Calculated properties

adsorbed H atom on H-precovered Mo(321), precoverage 7.8 × 10¹⁴ cm⁻² (surface cell area 1.67 nm²) was studied in rev-vdW-DF2, where its smallest bond length between H of the adsorbate and Mo of the surface equals 1.88 Å. Within HSE06 on r2SCAN geometries (VASP), Li occupying an interstitial site at an APB on the (110) plane of GaSb (gallium antimonide) (space group F-43m) (in the q = +1 charge state) (remark: not checked against measurements) is found to have a minimum segregation energy over the fault sites (E<sub>seg</sub> < 0 when bound) of 0.011 eV and an E<sub>seg</sub> at the most stable site near the fault, negative for binding of -0.049 eV. The etch step *Hf + *OH + HCl(g) → *Hf-Cl + H2O(g) (HCl turning OH into H2O) on hydroxylated m-HfO<sub>2</sub>(-111) with 2.3 terminal and 2.3 bridging OH plus 2.3 H<sub>2</sub>O per nm² (1.31 nm² surface cell) was studied in HSE06-D3(BJ)//r2SCAN+rVV10 (remark: not checked against measurements), where its reaction energy from the separated reactants to the separated products equals -0.55 eV, its energy of the adsorbed product state with respect to the separated reactants equals -1.62 eV and its energy to desorb the gaseous product equals 1.06 eV. A surface Ta atom (bonded to 5 N, and to I of the adsorbate; 0.6 Å below the adsorbate-free surface's top heavy atom; one of 2 alike) beside reacted SiH2I2 (split into H2ISi (on Ta) and I (on Ta)) on clean, distorted cubic TaN(100) surface (adsorbed at an areal density of 0.65/nm²) was studied in r2SCAN+rVV10 (remark: the thin slab distorts; the surface is metastable, as it has a lower form; other products may be lower), where its distance from Ta to its nearest bonded N neighbour equals 2.20 Å, its largest bonded Ta–N distance equals 2.34 Å and its surface–adsorbate Ta–I bond length equals 2.82 Å. An H atom (neighbours Ga at 1.60 Å (which has 3 O), In at 1.94 Å (4 O); nearest O at 2.58 and 2.74 Å) at an O vacancy holding one H (charge +1; as H on metal; the missing O was bonded to 2 In and 1 Ga; nearest metals Ga at 1.7 Å, In at 2.1 Å, In at 2.8 Å, Ga at 3.1 Å and Ga at 3.2 Å) in amorphous In-Ga mixed oxide with a molar In-to-Ga ratio of 1:1 was studied in LAK on r2SCAN geometries (remark: such values missed their lab check, which had only other elements; a learned potential made the glass), where its NQCC C_Q for ²H equals 0.086 MHz and its quadrupolar asymmetry equals 0.22. Within rev-vdW-DF2//r2SCAN+rVV10, the reaction O-H* + MoO2Cl2 → O-MoO2Cl* + HCl at a full inhibitor layer of acetic acid (bound by AcOH + OH* → C2H3O2* + H2O; 3.4 per nm²), less one molecule per cell, on non-crystalline SiO<sub>2</sub> with 4.1 surface OH groups per square nanometer (1.45 nm² supercell) (remark: not checked against measurements; an unconfirmed saddle; one patch of a glass that a learned potential made; the slab has a lower form) is found to have a transition-state energy relative to the separated reactants of 0.10 eV and a barrier height measured from the adsorbed state of 0.73 eV. the gas-phase dissociative electron attachment e⁻ + GeF2(OH)2 → GeF(OH)2 + F⁻ was studied in r2SCAN-D4//ωB97X-D3(BJ) (remark: not checked against measurements), where its thermochemical threshold at 0 K equals 1.99 eV. Within HSE06 (partly with r2SCAN force constants) + T-matrix and Boltzmann transport, an In dopant on a Si site (InSi) in zinc-blende Ge<sub>0.5</sub>Si<sub>0.5</sub> (ordered approximant, net defect charge -1 e, 1×10²⁶ defects/m³, e-ph scattering omitted) (remark: the same calculation in r2SCAN missed its lab check on dopants that give free carriers; the real, disordered material conducts heat much less well) is found to have an average phonon-defect scattering rate at 0.5 THz due to the mass difference only of 0.014 ns⁻¹, an average phonon-defect scattering rate at 1 THz due to the mass difference only of 0.27 ns⁻¹, an average phonon-defect scattering rate at 1.5 THz due to the mass difference only of 2.0 ns⁻¹, an average phonon-defect scattering rate at 2 THz due to the mass difference only of 15 ns⁻¹, an average phonon-defect scattering rate at 3 THz due to the mass difference only of 51 ns⁻¹ and an average phonon-defect scattering rate at 4 THz due to the mass difference only of 24 ns⁻¹.